DFT results

[r2SCAN+rVV10] rhombohedral Ca2H2Te3 [#166]: heat of formation = -0.93 eV/atom
[r2SCAN+rVV10] defect chalcopyrite cadmium indium telluride: heat of formation = -0.47 eV/atom
[r2SCAN+rVV10] KAlSi2O6 [I41/a]: heat of formation = -3.06 eV/atom; vs expt.: formation enthalpy = -2928 kJ/mol, or -3.0344 eV/atom (leucite, single crystal, 298 K)
[r2SCAN+rVV10] NaTlCl2 [Fd-3m]: heat of formation = -1.64 eV/atom
[r²SCAN] orthorhombic Gd2Ni3B6 [#65]: heat of formation = -0.56 eV/atom
[r2SCAN+rVV10] orthorhombic La2CoN3 [#71]: heat of formation = -1.13 eV/atom
[GGA-PBEsol] CaGa3 [Pm-3m]: heat of formation = -0.34 eV/atom
[r²SCAN] orthorhombic La2Ni2Sn [#71]: heat of formation = -0.53 eV/atom